crystal & symmetry & system & functional & remark & result \\
\hline
Si & - & zinc-vacancy complex (ZnSi–VSi), lowest-energy structure taken separately for each charge & r2SCAN & - & lowest principal value of the elastic dipole (positive if it expands the crystal) (charge 0) -22.1 eV; middle principal value of the elastic dipole (positive if it expands the crystal) (charge 0) -10.7 eV; highest principal value of the elastic dipole (positive if it expands the crystal) (charge 0) -10.7 eV \\
polar orthorhombic (Pca21) HfO2 with Sc on 6.25% of the cation sites and compensating vacancies on 1.56% of the O sites & - & (111) film at 0% biaxial strain, one quasi-random Hf30Sc2O63 cell, single domain, axis 1 the long one and 3 along the polarization as counted from fluorite & r²SCAN+rVV10 & - & clamped-ion piezoelectric constant e33 0.59 C/m²; internal-strain part of the piezoelectric constant e33 -1.77 C/m²; clamped-ion elastic constant C33 448 GPa \\
amorphous InGaZnO$_4$ with a low mass density of 5.53 g cm⁻³ & - & O atom (bonded to 1 In, 1 Ga and 1 Zn; 3.53 Å from the defect) at interstitial H (charge -1; as H on metal; nearest metals Zn at 1.7 Å, Zn at 1.9 Å, Zn at 2.1 Å, Ga at 2.7 Å and Zn at 2.7 Å) & LAK on r²SCAN geometries & such values missed their lab check; a learned potential made the glass; usually not the lowest form at this charge & quadrupole coupling C_Q of ¹⁷O 4.07 MHz \\
an adlayer of CH3O on Si-terminated IrSi(011) (axes b < a < c) & - & 1.57 nm² cell & rev-vdW-DF2 & the surface itself rearranges & work function (6.4 per nm²) 4.13 eV; mean Bader charge per adsorbate (6.4 per nm²) -0.78 e; work function (7.6 per nm²) 3.89 eV; mean Bader charge per adsorbate (7.6 per nm²) -0.78 e; work function (8.9 per nm²) 3.41 eV; mean Bader charge per adsorbate (8.9 per nm²) -0.78 e \\
monoclinic HfO$_2$ & P2$_1$/c & lead atom occupying a hafnium lattice site (PbHf), total spin moment of 1 μB in the -1 charge state and 0 μB in the -2 charge state & HISS & one charge is never the lowest (negative U); this method missed its lab check & transition level above valence band (-1/-2) 3.68 eV; transition level below conduction band (-1/-2) 2.89 eV \\
an isolated pair of neutral Nb atoms & - & lowest electronic state found, head-on collision, by centre-of-mass energy & scalar-relativistic Hartree-Fock & not checked against measurements & distance of closest approach (at 3 eV) 1.883 Å; distance of closest approach (at 10 eV) 1.603 Å; distance of closest approach (at 30 eV) 1.379 Å; distance of closest approach (at 100 eV) 1.131 Å; distance of closest approach (at 300 eV) 0.908 Å; distance of closest approach (at 1000 eV) 0.663 Å \\
HCl adsorbed on bare Ru(0001) & - & coverage 0.99 per nm², intact & rev-vdW-DF2 & the same calculation in r2SCAN+rVV10 missed its lab check; at best metastable, as a reacted form is lower in r2SCAN+rVV10 & adsorption energy (negative if bound) -0.36 eV \\
HOAc on a clean AlN(10-10) surface & - & molecular adsorption, coverage 1.08 nm⁻² & rev-vdW-DF2//r²SCAN+rVV10 & not checked against measurements; at best metastable, as a reacted form is lower in r2SCAN+rVV10 & adsorption energy (negative if bound) -2.06 eV \\
polar orthorhombic ZrO$_2$ (space group 29) with cation-site Sr at 3.12% and compensating O vacancies on 1.56% of the O sublattice & - & ε$_{xx}$ = ε$_{yy}$ = -1% referred to the polar phase's (001) plane, this phase's own lowest-energy orientation, one SQS realization, Zr$_{31}$SrO$_{63}$ & HSE06 on r²SCAN+rVV10 geometries & not checked against measurements & energy relative to the polar Pca21 film 0.0 meV per formula unit \\
Ba-substituted perovskite SrTiO$_3$ (1 Ba on Sr sites per 8 formula units) & - & fully optimized at 0 GPa, space group R3m, pseudocubic axes chosen so that a ≤ b ≤ c & PBEsol on r²SCAN+rVV10 geometries & not checked against measurements & mean Born effective charge of Ti along a 7.08 e; mean Born effective charge of Ti along b 7.08 e; mean Born effective charge of Ti along c 7.08 e; mean Born effective charge of O along a -3.22 e; mean Born effective charge of O along b -3.22 e; mean Born effective charge of O along c -3.22 e \\
theta-Al$_2$O$_3$ & - & silicon–hydrogen complex ($\mathrm{Si_{Al}}$–$\mathrm{H_{i}}$), lowest-energy structure taken separately for each charge & DD-r²SCAN & not checked against measurements & relaxation volume (charge 0) 1.2 Å³; slope of the formation energy with tensile biaxial strain in the (001) plane (charge 0) 13 meV/%; slope of the formation energy with tensile strain under uniaxial stress along [100] (charge 0) -49 meV/% \\
reaction 7/3 IrAl(s) + IrCl(CO)3(g) → Al2O3(s) + 1/3 AlCl3(s) + 10/3 Ir(s) + 3 C(s) & - & - & rev-vdW-DF2 & this method missed its lab check, putting depositions too far uphill & electronic reaction energy -9.24 eV; reaction free energy with each gas at 1 bar (200 °C) -7.57 eV; reaction free energy with each gas at 1 bar (300 °C) -7.24 eV; reaction free energy with each gas at 1 bar (400 °C) -6.91 eV \\
O_i in a-In-Ga-O (In:Ga = 1:2) & - & charge -2, as an oxide ion, with O bonded to Ga at 1.85 Å, Ga at 1.89 Å, In at 2.22 Å & r2SCAN & a learned potential made the glass & highest harmonic wavenumber of the defect's atoms, with the host held 677 cm-1; Bader charge of that O -1.33 e \\
reaction RhCp(CO)2* + O* → Rh(cyclo[CCHCHCHCH])(CO)2* + OH* on Rh(111) & - & - & harmonic transition-state theory on rev-vdW-DF2 & this method missed its lab check on barriers; a ligand is bound by another atom than usual & log10 of the backward rate constant in s⁻¹ (300 °C, per site at unit coverages) 0.0 \\
pristine W(110) & - & Cl atom (in Cl3W; bonded to W) of reacted WCl5 (split into Cl3W (on W) and 2 × Cl (on W)), 0.88 nm⁻² coverage & r²SCAN+rVV10 & other products may be lower & bond length Cl-W 2.32 Å; height above the adsorbate-free surface's top heavy atom 4.0 Å \\
α-cristobalite SiO2(101) with 4.9 single silanols per nm² & - & Cl atom (in CH3Cl3Mo; bonded to Mo; one of 3 alike) of the adsorbed product of the step O-MoCl4* + AlMe3 → O-MoMeCl3* + AlMe2Cl (earlier: MoCl5 binds at O-H and loses Cl as HCl), coverage 0.61 per nm² & r²SCAN on r²SCAN+rVV10 geometries & the product may have lower forms & Bader charge of Cl (ground state) -0.45 e; Bader charge of Cl (with the core hole, counting its charge) 0.11 e; adsorbate's gain of Bader electrons with the core hole (which overstates the charge transfer) 0.15; range of the initial-state Cl 2p3/2 shifts over the like atoms (highest less lowest) 0.34 eV \\